1. W<sub>3</sub>VCrN<sub>5</sub> (tungsten vanadium chromium nitride) [R3m, No. 160], at 1.5 GPa: r²SCAN (remark: not the ground state) magnetization M 0.49 Bohr magnetons per atom
2. Fe5RhNi2 [I4/mmm]: r²SCAN magnetization M 2.00 Bohr magnetons per atom
3. Sr<sub>2</sub>ErPt<sub>4</sub>Si<sub>3</sub> (strontium erbium platinum silicide) [P-4m2, No. 115], on the lattice of Sr2ErPt4Ga3: PBEsol magnetization M 0.27 Bohr magnetons per atom
4. VSn<sub>2</sub>S<sub>5</sub>Se [P3m1, No. 156]: rev-vdW-DF2 magnetization M 0.11 Bohr magnetons per atom
5. intermetallic WCrNi<sub>6</sub> [Pmm2, No. 25], -1% uniaxial strain along [010]: vdW-DF2 magnetization M 0.00 Bohr magnetons per atom
6. Ti2NbSn [P42/mmc]: PBEsol magnetization M 0.08 Bohr magnetons per atom
7. Sr3ZrFe2O9 [P4/mmm]: r²SCAN magnetization M 0.53 Bohr magnetons per atom
8. FePtF<sub>6</sub> (iron platinum fluoride) [P-31c, No. 163], spins ferromagnetic: PBEsol magnetization M 0.50 Bohr magnetons per atom
9. CoCr<sub>2</sub>Se<sub>4</sub> (cobalt chromium selenide) [C2/m, No. 12], +3% biaxial strain in the (001) plane, other dimensions held: vdW-DF-C09 magnetization M 1.01 Bohr magnetons per atom
10. intermetallic Ni<sub>3</sub>FePt<sub>4</sub> [P4/mmm, No. 123]: r²SCAN magnetization M 0.93 Bohr magnetons per atom
11. MnZn3Te4 [R3m], spins parallel: PBEsol magnetization M 0.62 Bohr magnetons per atom
12. MnTiVO<sub>4</sub> (manganese titanium vanadium oxide) [Cm, No. 8]: N12 (remark: not the ground state) magnetization M 0.88 Bohr magnetons per atom
13. VMo<sub>2</sub>S<sub>4</sub> (vanadium molybdenum sulfide) [C2/m, No. 12], +1.2% uniaxial strain along [001]: PBEsol magnetization M 0.23 Bohr magnetons per atom
14. intermetallic VFeIrNi [Pmmm, No. 47], -0.5% biaxial strain in the (001) plane: LDA (remark: doubtful) magnetization M 0.37 Bohr magnetons per atom
15. intermetallic Mn<sub>7</sub>Ru [I4/mmm, No. 139], on the lattice of V7Ru: PBEsol magnetization M 1.26 Bohr magnetons per atom
16. BaCaRh<sub>2</sub>O<sub>8</sub> (barium calcium rhodium oxide) [C2, No. 5]: SOGGA magnetization M 0.17 Bohr magnetons per atom